DFT results

| compound | space group | method | result |
|---|---|---|---|
| monoclinic La6Au2ON | P2_1/c, monoclinic | r2SCAN+rVV10 | field gradient Vzz (Au) 11.4 ×10²¹ V/m²; field gradient's asymmetry (Au) 0.40; quadrupole coupling size (Au) 150 MHz; highest NQR line (Au) 77.1 MHz |
| tetragonal NiRh2Ir intermetallic | P4mm, tetragonal | r2SCAN | field gradient Vzz (Ir) 4.78 ×10²¹ V/m²; field gradient's asymmetry (Ir) 0.00 |
| orthorhombic Zr2IrPd intermetallic | Amm2, orthorhombic | r2SCAN | field gradient Vzz (Ir) 19.0 ×10²¹ V/m²; field gradient's asymmetry (Ir) 0.55; quadrupole coupling size (Ir) 374 MHz; highest NQR line (Ir) 196 MHz |
| tetragonal Mg3Pd12Pt intermetallic | P4/mmm, tetragonal | r2SCAN | field gradient Vzz (Pt) -6.58 ×10²¹ V/m²; field gradient's asymmetry (Pt) 0.00 |
| Pr3OsI3 | P21/m | r2SCAN+rVV10 | field gradient Vzz (Os) -9.27 ×10²¹ V/m²; field gradient's asymmetry (Os) 0.32; quadrupole coupling size (Os) 193 MHz; highest NQR line (Os) 98.0 MHz |
| tetragonal copper mercury sulfide Cu2HgS | I-42d, tetragonal | r2SCAN | field gradient Vzz (Hg) 3.39 ×10²¹ V/m²; field gradient's asymmetry (Hg) 0.00 |
| Ca2PtAu | P21/m | r2SCAN | field gradient Vzz (Pt) 10.6 ×10²¹ V/m²; field gradient's asymmetry (Pt) 0.43; field gradient Vzz (Au) 15.9 ×10²¹ V/m²; field gradient's asymmetry (Au) 0.75; quadrupole coupling size (Au) 211 MHz; highest NQR line (Au) 115 MHz |
| orthorhombic HfAu4 intermetallic | Pnma, orthorhombic | r2SCAN | field gradient Vzz (Hf) -3.91 ×10²¹ V/m² |
| hexagonal Hf2Fe3Ir intermetallic | P6_3/mmc, hexagonal | r2SCAN | field gradient Vzz (Hf) 3.53 ×10²¹ V/m²; quadrupole coupling size (Hf) 288 MHz; highest NQR line (Hf) 61.7 MHz |
| tetragonal Sc2MgPt4In intermetallic | P4/mmm, tetragonal | r2SCAN | field gradient Vzz (Pt) 4.92 ×10²¹ V/m²; field gradient's asymmetry (Pt) 0.52 |
| Y2MgAu2 | P4/mbm | r2SCAN | field gradient Vzz (Au) 20.5 ×10²¹ V/m²; field gradient's asymmetry (Au) 0.14; quadrupole coupling size (Au) 271 MHz; highest NQR line (Au) 136 MHz |
| orthorhombic cesium potassium mercury bromide Cs2KHgBr5 | Cmc2_1, orthorhombic | r2SCAN+rVV10 | field gradient Vzz (Hg) -6.36 ×10²¹ V/m²; field gradient's asymmetry (Hg) 0.66 |
| Sr4AuGa | P4/mmm | r2SCAN+rVV10 | field gradient Vzz (Au) -1.44 ×10²¹ V/m²; field gradient's asymmetry (Au) 0.00; quadrupole coupling size (Au) 19.0 MHz; highest NQR line (Au) 9.52 MHz; field gradient Vzz (Ga) -4.05 ×10²¹ V/m² |
| monoclinic manganese iridium telluride MnIr2Te6 | C2/m, monoclinic | r2SCAN | field gradient Vzz (Ir) 8.07 ×10²¹ V/m²; field gradient's asymmetry (Ir) 0.98 |
| tetragonal SrPtGa6 intermetallic | P4/mmm, tetragonal | r2SCAN | field gradient Vzz (Pt) 7.47 ×10²¹ V/m²; field gradient's asymmetry (Pt) 0.00 |
| La2Ag3AuSn4 | P-4m2 | r2SCAN | field gradient Vzz (Au) -7.61 ×10²¹ V/m²; field gradient's asymmetry (Au) 0.00 |
| monoclinic gold hafnium bromide Au2HfBr6 | C2/c, monoclinic | r2SCAN+rVV10 | field gradient Vzz (Au) -30.4 ×10²¹ V/m²; field gradient's asymmetry (Au) 0.26; quadrupole coupling size (Au) 402 MHz; highest NQR line (Au) 203 MHz; field gradient's asymmetry (Hf) 0.13 |
| NiIrZn2 | P4/mmm | r2SCAN | field gradient Vzz (Ir) -1.50 ×10²¹ V/m²; field gradient's asymmetry (Ir) 0.00 |
| Zr2Rh5Pt | Pbam | r2SCAN | field gradient Vzz (Pt) -9.45 ×10²¹ V/m²; field gradient's asymmetry (Pt) 0.12 |
| orthorhombic thallium gold tantalum sulfide Tl2AuTaS4 | Fddd, orthorhombic | r2SCAN+rVV10 | field gradient Vzz (Au) -14.1 ×10²¹ V/m²; field gradient's asymmetry (Au) 0.29; quadrupole coupling size (Au) 186 MHz; highest NQR line (Au) 94.3 MHz |
| Nb2Ni2Pt | P4/mbm | r2SCAN | field gradient Vzz (Pt) 21.9 ×10²¹ V/m²; field gradient's asymmetry (Pt) 0.00 |
| Ti3Ta3Ir2 | R32 | r2SCAN | field gradient Vzz (Ir) -0.86 ×10²¹ V/m²; field gradient's asymmetry (Ir) 0.00; quadrupole coupling size (Ir) 17.0 MHz; highest NQR line (Ir) 8.48 MHz |
| orthorhombic iridium indium fluoride IrIn3F | Cmmm, orthorhombic | r2SCAN+rVV10 | field gradient Vzz (Ir) 8.42 ×10²¹ V/m²; field gradient's asymmetry (Ir) 0.68; quadrupole coupling size (Ir) 166 MHz; highest NQR line (Ir) 89.3 MHz |
| hexagonal CaPt2Au3 intermetallic | P6/mmm, hexagonal | r2SCAN | field gradient Vzz (Pt) -10.3 ×10²¹ V/m²; field gradient's asymmetry (Pt) 0.00 |